thermal atomic layer deposition of ZrSi2 on Si-terminated ZrSi2(021) (cell setting c < a < b) using ZrBr4 followed by SiHCl3 and then H2, doses: 10 Pa for 2 s then 100 Pa for 10 s then 100 Pa for 10 s, with 5 s purges; a mean-field microkinetic model on RPBE//rev-vdW-DF2 (worse than guessing on published processes) (remark: this model missed its lab check; some by-products' volatility is assumed; saturation is unsure, as dense layers rebuild the surface; no growth of ZrSi2; that may be false, as this functional puts deposition too far uphill); net Si loading per cycle at T = 400 °C: 0.00 atoms/nm²; net Zr loading per cycle at T = 400 °C: 0.00 atoms/nm²
Ti5Si3 grown by thermal ALD on Si/Ti-terminated Ti5Si3(0001) with a Ti(N(CH3)2)4 → SiCl4 → H2 cycle, doses: 10 Pa for 2 s then 100 Pa for 10 s then 100 Pa for 10 s, with 5 s purges; a mean-field microkinetic model on optB88-vdW//rev-vdW-DF2 (worse than guessing on published processes) (remark: this model missed its lab check; the model has no sink for the precursor's carbon, so any that stays limits growth; some by-products' volatility is assumed; etching; that may be false, as this functional puts deposition too far uphill); net Si loading per cycle at T = 300 °C: -1.4 atoms/nm²; net Ti loading per cycle at T = 300 °C: -2.3 atoms/nm²